Simulation summary

crystal	symmetry	case	method	remark	result
HfTiPt2S8	C2/m	-	DFT (r2SCAN)	-	mean bond length between the Pt site and its 6 nearest neighbours 2.412 Å
monoclinic Cd1 O8 Sn2 Zn3	Pm, No. 6	-1.2% uniaxial strain along [001]	DFT (PBEsol)	-	electron effective mass m* 0.16 m0
tetragonal tungsten trisulphide (WS₃)	P4/ncc, No. 130	-	DFT (PBE)	doubtful: it relaxed to a cell whose proportions differ from the given one's by over 8%	min. optical phonon freq. at Γ (imag. as negative) 21.52 cm^-1
orthorhombic Ba1 O6 Sn1 Sr1 Ti1	Pmmm, No. 47	at 7.5 GPa	DFT (PBE)	-	distance from oxygen to the furthest atom in its first coordination sphere 2.052 Å; ΔV/V0 -4.369 %